Calculated properties

Formula & Space group & System & Theory & Remark & Result \\
\hline
Cr4Mo3V2 & P-3m1 & - & SCAN+rVV10 & - & DOS near E_F (about ±0.2 eV) 0.503 states/eV per atom \\
Cu2Pd2Ba3 (010) surface & C2/m & 4.4 Å thin film & r2SCAN & - & nearest-neighbor distance averaged over all atoms 2.736 angstrom; distance between the top and bottom atomic planes of the slab 3.294 angstrom; minimum interatomic distance 2.362 angstrom \\
Sn2PdAg3Zr2 & Pn-3m & - & r2SCAN & - & DOS near E_F (about ±0.4 eV) 0.452 states/eV per atom \\
Mg3Se2S & Pm & - & r2SCAN & - & V/N 24.9 Å³ per atom \\
InPt3La2Si4 & P-4m2 & neutral Pt-on-Si antisite defect (site 2 of 3), 30-atom supercell & HSE06 & - & DOS near E_F (about ±0.4 eV) 0.261 states/eV per atom \\
NbHf4N4 & I4/m & neutral interstitial H atom, 36-atom supercell & vdW-DF3-opt1 & - & DOS near E_F (about ±0.4 eV) 0.305 states/eV per atom \\
PtMo2Nb & P42/mmc & Fe on the Mo site, on 1 of 16 sublattice sites & r2SCAN & - & DOS near E_F (about ±0.4 eV) 1.024 states/eV per atom; DOS spin polarization near E_F -3.95 %; net μ_spin per cell 2.331 μ_B; highest spin magnetic moment among all atomic sites 3.044 μ_B \\
SnAl3Ga2Sr5 & P-6m2 & - & r2SCAN & - & DOS near E_F (about ±0.4 eV) 0.328 states/eV per atom \\
Ru2PuSi2 (100) surface & I4/mmm & 4.1 Å thin film & HSE06 & - & WF 4.43 eV \\
Mo3Zr3N4 & R32 & neutral interstitial H atom, 40 atoms per supercell, pure elements as reference & MS-PBEl & doubtful: it includes the strain energy of another functional's geometry & defect formation energy 0.20 eV \\
BiNb5 & C2/m & - & r2SCAN & - & DOS near E_F (about ±0.4 eV) 0.761 states/eV per atom \\
Be2Ge2PSb2As & P1 & - & r2SCAN & - & polycrystalline transverse sound velocity 3.229 km s⁻¹; Θ_D (elastic) 380.2 K \\
AgPt3 & P-6m2 & neutral interstitial N atom, 36-atom supercell & PBEsol & - & DOS near E_F (about ±0.4 eV) 1.021 states/eV per atom \\
HgK2Te2 (001) surface & C2/m & 8.4 Å thin film & MS-PBEl & - & computed direct band gap 2.253 eV \\
SrBa2SeO6 & Fm-3m & - & r2SCAN & - & computed largest eigenvalue gap in the neighborhood of the Fermi level 3.397 eV; computed HOMO-LUMO energy gap ΔE_HL 3.397 eV \\
AlGaAs2 (11-20) surface & P-3m1 & 11.2 Å thin film & PBEsol & - & WF 5.41 eV \\
Au3Pd & Pmm2 & neutral interstitial O atom, 32-atom supercell & r2SCAN & - & DOS near E_F (about ±0.4 eV) 0.368 states/eV per atom \\
Sb4Te3 & C2/m & Mn substituting for Sb (site 4 of 4), 1 in 24 & HSE06 & doubtful: it includes the strain energy of another functional's geometry & energy of substitution -1.16 eV \\
KAcSeTe & R3m & (11-20) surface, 9.3 Å film & SG4 & - & E_vac − E_CBM 2.19 eV \\
CuTeSeCl & P21/c & nanosheet, 1 layer thick & rVV10 & - & hole effective mass m_h* harmonically averaged over directions 0.822 m0 \\
CuPt7 & Fm-3m & Re on the Cu site, on 1 of 4 sublattice sites & PBEsol & doubtful & DOS near E_F (about ±0.4 eV) 1.143 states/eV per atom \\
Ti2RuAl3 & P63/mmc & - & HSE06 & - & computed bandgap 0.00 eV \\
Ca6AgGa5 & Cmmm & - & r2SCAN & - & V/N 24.4 Å³ per atom \\
Nb2Ta3TiC3 & P3m1 & neutral C vacancy (site 1 of 3), 36 atoms per supercell, pure elements as reference & PET-OMAD-S (machine-learned potential) & - & defect formation energy 2.62 eV \\